Calculated properties

- As₂O₂Te (space group I4/mmm, No. 139): DFT-LDA volume 15.2 Å³/atom